Computed values

r2SCAN+rVV10 run on Cs2CaMgCl6 (#225) finished: magnetic moment per atom = 0.00 μB per atom
r2SCANh run on Li11AuZr4Nb4Te8O48 (#1) finished: magnetic moment per atom = 0.00 μB per atom
r2SCAN+rVV10 run on Ti3C2Bi2 (#166) finished: calculated E_gap = 0.00 eV
a calculation of effective masses (r2SCAN on HSE06's structure, without spin-orbit coupling) run on Al2(CN2)3 (#167) finished: electron effective mass for density of states calculations = 0.99 m₀, hole density-of-states effective mass = 5.75 m₀, average hole effective mass = 1.79 m₀, minimum interband spacing to the next-higher band over near-edge electron states = 1.17 eV, electron effective mass in the lightest direction = 0.67 m₀, electron effective mass in the heaviest direction = 1.26 m₀